DFT results

- MgO (Fm-3m), Li on Mg's site next to a vacancy of Mg, charge -1, spin 1, about C2v symmetry, nucleus: Li with 6 O at 2.08 to 2.24 Å, part of the defect, 2.22 Å from the atom with the most spin: HSE06 hybrid DFT smallest-magnitude principal value of the ⁷Li hyperfine tensor 0.10 MHz, intermediate-magnitude principal value of the ⁷Li hyperfine tensor -0.48 MHz, largest-magnitude principal value of the ⁷Li hyperfine tensor -3.46 MHz